DFT results

## MgNi2Ge2 (space group Cmcm)
r²SCAN results
crystal density: 6.23 g/cm3
energy relative to competing phases: 84 meV/atom
crystal binding energy relative to isolated atoms: 4.00 eV atom⁻¹
DOS at E_F: 0.35 per eV per atom

## Ag2ZnSiTe4 (space group I-42m), (001) facet
r2SCAN+rVV10 results
surface energy σ: 0.41 J/m²

## BaPdGe2 (space group Pmmn)
r2SCAN+rVV10 results
crystal density: 6.78 g/cm3
energy relative to competing phases: 15 meV/atom
crystal binding energy relative to isolated atoms: 4.38 eV atom⁻¹
DOS at E_F: 0.30 per eV per atom

## Ba5PbBi2 (space group Cmcm)
r²SCAN results
cell volume per atom: 46.1 Å3/atom

## Ba3AsP2 (space group P-62m)
G0W0 with the Wannier-Mott model (from r2SCAN) results
remark: with the binding by the Wannier-Mott model
calculated G0W0+BSE optical gap: 1.45 eV
lowest zero-momentum exciton energy E_X (G0W0/BSE): 1.50 eV

## Zn2Sn3O8 (space group P4332)
HSE06 results
formation energy from the elements: -1.61 eV atom⁻¹

## MnSn4 (space group I4/mmm)
r²SCAN results
modulus of rigidity (G): 26 GPa
E-modulus: 67 GPa

## cation-ordered wurtzite Zn3WN4
r²SCAN results
modulus of rigidity (G): 67 GPa
E-modulus: 176 GPa

## Ca3SnTe4 (space group R-3m)
r2SCANh results
net magnetic moment μ: 0.00 μ_B/atom

## Cs6K7 (space group P63/mmc), (10-11) facet
r2SCAN+rVV10 results
surface energy σ: 0.12 J/m²

## Mn3Fe (space group Pmmm), (110) facet
RPBE results
remark: relaxed again into space group P4/mmm
DFT-RPBE adsorption energy E_ads of O: -1.15 eV
DFT-RPBE adsorption energy E_ads of C: 1.40 eV
carbon adsorption energy minus oxygen adsorption energy calculated with the RPBE functional: 2.55 eV

## LiBaSb (space group P63/mmc)
HSE06 results
calculated minimum vertical gap between the valence and conduction bands: 1.45 eV
calculated energy gap including spin-orbit interaction: 1.05 eV

## UCoAl4 (space group P-62m)
r²SCAN results
net magnetic moment μ: 0.00 μ_B/atom

## CaAgGe (space group P-62m)
r²SCAN results
cell volume per atom: 21.4 Å3/atom

## Y7ScMo8F48 (space group R-3)
r2SCAN+U results
modulus of rigidity (G): 15 GPa
E-modulus: 26 GPa

## Tl2TiO3 (space group Pnma)
r²SCAN results
calculated energy band gap: 2.36 eV